r2SCAN+rVV10 gives a free-standing (110) slab of polar orthorhombic (Pca21) ZrO2 with 8 cation layers (polar axis along c, 3 O replaced by NH on each surface per 37 Å² cell) (remark: not checked against measurements; sensitive to the arrangement of H) a ⟨d_bond⟩ in cation layer 7 from the higher-E_vac face of 2.131 Å and a ⟨d_bond⟩ in cation layer 8 from the higher-E_vac face of 2.146 Å.

DFT (r2SCAN) gives Y on Ta's site in ferroelectric LiTaO3 (R3c) a Bader charge of the Y atom in charge state +2 of 2.25 e and a Bader charge of the Y atom in charge state -2 of 2.24 e.

transition-state theory on HSE06-D3(BJ)//r2SCAN+rVV10 gives tricarbonyl(trimethylenemethane)ruthenium adsorbed on a full inhibitor layer of tris(dimethylamino)(methyl)silane (bound by SiMe(NMe2)3 + H* → SiC5H15N2* + C2H7N; 1.4 per nm²), less one molecule per cell, on amorphous SiO2 with 4.1 OH per nm² (1.45 nm² cell) (remark: not checked against measurements; one patch of a glass that a learned potential made; the slab has a lower form; with estimated vibrations) an Arrhenius activation energy of molecular desorption at 250 °C of 0.73 eV, a log10(k_des/s⁻¹) for molecular desorption at 150 °C of 8.8, a log10(k_des/s⁻¹) for molecular desorption at 250 °C of 10.5 and a log10(k_des/s⁻¹) for molecular desorption at 350 °C of 11.6.

DFT (r2SCAN) predicts that a freestanding 3.99 nm (111) film of cobalt disilicide (Fm-3m, #225) (39 atomic layers, Si termination top and bottom, bulk-truncated d12(Si–Co) = 0.77 Å, 300 K, I ∥ [10-1], site-projected within atomic spheres) has a surface-state fraction GSS/G of the ballistic conductance (states over 75% localised within 5 Å of the surface) of 4 %.

DFT (r2SCAN) predicts that interstitial Fe in monoclinic HfO2 (P21/c) (in the lowest form on its migration path) (remark: a rival form or path lies close; not checked against measurements) has an Ω_rel for q = +3 with EF at the valence-band maximum of 6.8 Å³ and a relaxation volume for q = +3, EF at the CBM of 9.4 Å³.

B2GP-PLYP-D3(BJ)//ωB97X-D3(BJ) predicts that the gas-phase dissociative electron attachment e⁻ + Ta(NtBu)(NMe2)2 → Ta(NMe2)2 + NtBu⁻ (remark: not checked against measurements) has a 0 K thermochemical threshold energy of 5.92 eV.

ωB97M-V/SMD//B3LYP-D4 with no outer waters gives [Cu(C2H4NO2)(H2O)3]+ (solvent: water) (square pyramidal, doublet, ligand bound by 1 O on N and 1 carbonyl O, protonated at amide N; ligand, in any protonation state: acetohydroxamate) a HOMO energy level (E_HOMO) of -9.008 eV, a LUMO energy (may be a diffuse state) of -0.591 eV, a ΔG_solv (implicit solvent) of -296.7 kJ/mol and a dipole moment about the center of mass of 5.50 D.

DFT (r2SCAN) gives an O atom (bonded to 4 In; 3.76 Å from the defect) at interstitial H (charge -1; as H on metal; nearest metals In at 1.7 Å, Ga at 2.3 Å, In at 3.0 Å, Ga at 3.2 Å and Ga at 3.2 Å) in indium gallium oxide (amorphous, 3 In per 1 Ga) (remark: such values missed their lab check; a learned potential made the glass; the structure isn't a minimum in HSE06; usually not the lowest form at this charge; includes a lasting rearrangement of the glass) a nuclear quadrupole coupling constant C_Q of ¹⁷O of -1.52 MHz and an EFG tensor asymmetry of 0.75.